DFT results

crystal, theory, remark, BDE(0 K) [eV]
reaction SeHCl(g) → SeH(g) + Cl(g), ωB97M-V//ωB97X-D3(BJ), not checked against measurements, 2.50
gas-phase dissociation Nb(NMe2)3 → Nb(NMe2)2 + NMe2, r2SCAN-D4//ωB97X-D3(BJ), not checked against measurements, 3.17
gas-phase dissociation GeMeCl2 → GeMeCl + Cl, PBE0-D3(BJ)//ωB97X-D3(BJ), not checked against measurements, 2.72
the gas-phase dissociation SiClBrI2 → SiClBrI + I, PBE0-D3(BJ)//ωB97X-D3(BJ), not checked against measurements, 2.91
reaction GaHI₂(g) → GaHI(g) + I(g), r2SCAN-D4//ωB97X-D3(BJ), not checked against measurements, 2.99
gas-phase dissociation SiMe2(OiPr) → SiMe2 + OiPr, ωB97M-V//ωB97X-D3(BJ), not checked against measurements, 3.68
gas-phase dissociation GeH2Ph → GeH2 + Ph, CCSD(T)//ωB97X-D3(BJ), not checked against measurements, 2.68
the gas-phase dissociation SiHI → SiI + H, ωB97M-V//ωB97X-D3(BJ), not checked against measurements, 3.09
gas-phase dissociation FeCpEt(CO) → FeEt(CO) + Cp, PBE0-D3(BJ)//ωB97X-D3(BJ), not checked against measurements; a ground state's spin is unsure, 2.88
gas-phase dissociation SiH2Et2 → SiHEt2 + H, r2SCAN-D4//ωB97X-D3(BJ), not checked against measurements, 3.77
the gas-phase dissociation TiClI → TiI + Cl, B2GP-PLYP-D3(BJ)//ωB97X-D3(BJ), not checked against measurements, 5.05
reaction SiHFCl₂(g) → SiHFCl(g) + Cl(g), r2SCAN-D4//ωB97X-D3(BJ), not checked against measurements, 4.76